First-principles data

| Crystal | Space group | Method | Remark | Result |
|---|---|---|---|---|
| rhombohedral Nb2 V2 W1 | R$\bar{3}$m | DFT (PBEsol) | without LO-TO splitting | highest zone-center phonon frequency 252 cm⁻¹ |
| GaAl3P4 | P3m1 | hybrid DFT (HSE06) | - | theoretical band gap 2.5 eV |